{"compound": "PbF4", "space_group": "I4/mmm", "system": "+1% biaxial strain in the (001) plane", "method": "rev-vdW-DF2", "remark": "without LO-TO splitting", "ω_max(Γ) [cm⁻¹]": 569}
{"compound": "In6P2AsSb3", "space_group": "P3m1", "method": "SevenNet-l3i5 (machine-learned potential)", "remark": "without LO-TO splitting", "ω_max(Γ) [cm⁻¹]": 307}
{"compound": "IrNi₅", "space_group": "Cmmm", "system": "ε_biax = -0.75% in the (010) plane", "method": "SevenNet-l3i5 (machine-learned potential)", "remark": "without LO-TO splitting", "ω_max(Γ) [cm⁻¹]": 279}
{"compound": "HfPtPdCu", "space_group": "I4̄m2", "method": "DFT-HSE06", "remark": "without LO-TO splitting", "ω_max(Γ) [cm⁻¹]": 183}
{"compound": "Mg₂C (dimagnesium carbide)", "space_group": "Fm3̄m", "system": "ε_biax = +2.25% in the (110) plane", "method": "DFT (LDA)", "remark": "without LO-TO splitting", "ω_max(Γ) [cm⁻¹]": 424}
{"compound": "Ta₂Se", "space_group": "P4/nmm", "system": "under uniaxial strain of -1.6% in the [110] direction", "method": "HSE06+D3(BJ)", "remark": "without LO-TO splitting", "ω_max(Γ) [cm⁻¹]": 234}
{"compound": "PdNiO₂", "space_group": "R3̄m", "system": "(0001) plane strained biaxially by +1%, remaining dimensions unchanged", "method": "DFT-HSE06", "remark": "without LO-TO splitting", "ω_max(Γ) [cm⁻¹]": 632}
{"compound": "WB₂ (tungsten diboride)", "space_group": "R3̄m", "method": "DFT-r2SCAN", "remark": "without LO-TO splitting", "ω_max(Γ) [cm⁻¹]": 752}